First-principles data

Formula; Space group; Functional; Remark; Direct absorption onset at α = 1 μm⁻¹ [eV]; Computed offset of the absorption onset above the band gap [eV]; Direct absorption onset at α = 10 μm⁻¹ [eV]; Absorption coefficient at 589 nm from direct transitions [per μm]; η_max of an ideal 0.5 μm thick solar cell (direct transitions only) [%]
GeOF2; P21; r2SCAN+rVV10 shifted to the HSE06 gap; -; 6.54; 0.21; 7.18; 0.00; 0.0
Li3SbS4; I-42m; r2SCAN shifted to the HSE06 gap; -; 3.40; 0.07; 3.61; 0.00; 1.7
Gd2(C3H2O6)3·6H2O; R32; r2SCAN+rVV10 shifted to the HSE06 gap; -; 5.94; 0.11; 7.05; 0.00; 0.0
Tl2MnSiS4; C2/c; r2SCAN+rVV10 shifted to the HSE06 gap; -; 2.99; 0.07; 3.24; 0.00; 4.6
HfMgO3; R-3; r2SCAN shifted to the HSE06 gap; -; 6.79; 0.03; 6.96; 0.00; 0.0
C9H10HoN3O9; P-1; r2SCAN+rVV10 shifted to the HSE06 gap; 4f levels left out; 4.29; 0.03; 4.32; 0.00; 0.0
C3H10NBr; P2_1/m; r2SCAN+rVV10 shifted to the HSE06 gap; -; 6.39; 0.01; 6.61; 0.00; 0.0
BiPb2NaCl8; P2/m; r2SCAN shifted to the HSE06 gap+SOC; -; 3.09; 0.27; 3.27; 0.00; 3.1
SnCdLi2Br6; R3; r2SCAN+rVV10 shifted to the HSE06 gap; -; 3.49; 0.13; 3.57; 0.00; 1.2
Ni2Ba2FrF9; R3m; r2SCAN+U shifted to the HSE06 gap; -; 6.42; 0.13; 6.72; 0.00; 0.0
MnZnS2; R3m; r2SCAN shifted to the HSE06 gap; -; 3.36; 0.25; 3.78; 0.00; 2.1
Ba4CaZr5O15; Cmmm; r2SCAN shifted to the HSE06 gap; -; 5.02; 0.33; 5.57; 0.00; 0.0
YRaLiS3; Cmcm; r2SCAN shifted to the HSE06 gap; -; 3.38; 0.51; 4.26; 0.00; 1.7
Ag2B4O7; P-1; r2SCAN shifted to the HSE06 gap; -; 4.50; 0.52; 6.08; 0.00; 0.0
La2YRhO6; P21/c; r2SCAN shifted to the HSE06 gap; -; 3.88; 0.25; 4.35; 0.00; 0.2
Na3AsOS3; Cmc2_1; r2SCAN shifted to the HSE06 gap; -; 3.67; 0.26; 4.03; 0.00; 0.7